Calculated properties

- Cd2FeI6 (cadmium iron iodide) [C2/m, No. 12]: r²SCAN+U+rVV10 energy above the hull (EAH) 4 meV per atom, crystallographic density D_x 5.52 g/cm^3, E_form (SOC) -0.598 eV atom⁻¹